* NiMn₄O₈ (C2/m): r2SCAN+U Ni 3d contribution to N(EF) in states per eV per Ni atom 0.63, Mn 3d contribution to N(EF) in states per eV per Mn atom 0.22, O 2p contribution to N(EF) in states per eV per O atom 0.31
* CoNiRh₂ (P4/mmm): r²SCAN Co 3d contribution to N(EF) in states per eV per Co atom 0.53, Ni 3d contribution to N(EF) in states per eV per Ni atom 0.67, Rh 4d contribution to N(EF) in states per eV per Rh atom 0.76